First-principles data

r2SCAN+rVV10 gives NiIrBi₆ (#12) a states at the Fermi level of 0.45 per eV per atom.
DFT (r2SCAN) gives La₄Zn₂O (#139) a states at the Fermi level of 0.41 per eV per atom.
DFT (r2SCAN) predicts that Mg₂HfAu₃ (#123) has a states at the Fermi level of 0.40 per eV per atom.
DFT (r2SCAN) predicts that BiMg₂IrO₈ (#65) has a states at the Fermi level of 0.15 per eV per atom.
DFT (r2SCAN) predicts that rutile-type ruthenia has a states at the Fermi level of 0.38 per eV per atom.
DFT (r2SCAN) predicts that MnTa₆C₃S₆ (#12) has a states at the Fermi level of 0.24 per eV per atom.
DFT (r2SCAN) gives Sc₄Fe₃Al₁₆ (#123) a states at the Fermi level of 0.36 per eV per atom.
DFT (r2SCAN) gives LaYMn4Si4 (P4/mmm) a states at the Fermi level of 0.53 per eV per atom.
DFT (r2SCAN) gives Zr₄TaGa₃ (#140) a states at the Fermi level of 0.65 per eV per atom.
DFT (r2SCAN) gives Mg₃AgAu₅ (#193) a states at the Fermi level of 0.31 per eV per atom.
r2SCAN+rVV10 predicts that NaSbPo₂ (#15) has a states at the Fermi level of 0.015 per eV per atom.
r2SCAN+rVV10 predicts that Ba₅PdI₄ (#12) has a states at the Fermi level of 0.37 per eV per atom.
DFT (r2SCAN) predicts that La₃Pd₄Ge₂Si₂ (#71) has a states at the Fermi level of 0.67 per eV per atom.
DFT (r2SCAN) gives Sc₃N₂ (#164) a states at the Fermi level of 0.32 per eV per atom.
DFT (r2SCAN) predicts that ScPd₂Zn₉ (#166) has a states at the Fermi level of 0.27 per eV per atom.
DFT (r2SCAN) predicts that Y2PdGe3 (Pmm2) has a states at the Fermi level of 0.35 per eV per atom.
DFT (r2SCAN) gives AlTa₆C₃S₆ (#12) a states at the Fermi level of 0.25 per eV per atom.
DFT (r2SCAN) predicts that SrMoNiP₂ (#119) has a states at the Fermi level of 0.38 per eV per atom.
DFT (r2SCAN) predicts that Y₃PtGa₃Sn₂ (#189) has a states at the Fermi level of 0.42 per eV per atom.
DFT (r2SCAN) predicts that NiRhCu₆ (#38) has a states at the Fermi level of 0.48 per eV per atom.
DFT (r2SCAN) predicts that NiPt (#10) has a states at the Fermi level of 0.58 per eV per atom.
DFT (r2SCAN) gives La₂Co₅Si₄ (#69) a states at the Fermi level of 0.48 per eV per atom.
DFT (r2SCAN) gives IrIn₂ (#70) a states at the Fermi level of 0.49 per eV per atom.
r2SCAN+rVV10 gives La₆Sb₅Te (#12) a states at the Fermi level of 0.23 per eV per atom.